First-principles data

r²SCAN+rVV10 run on amorphous SiO2 slab bearing 4.1 OH per square nanometer of surface, loss peak (mostly the O-H stretch of hydrogen-bonded OH bonded to Si) in the infrared difference spectrum (after less before, reacting groups only, field normal to the surface, 20 cm-1 line width) of the step O-H* + SiMe3(OEt) → O-SiMe2(OEt)* + CH4, cell covering 1.5 square nanometres (remark: such values missed their lab check in r2SCAN+rVV10; one small patch, and a learned potential made the glass; the product may have lower forms) finished: vibrational frequency in the harmonic approximation = 3604 1/cm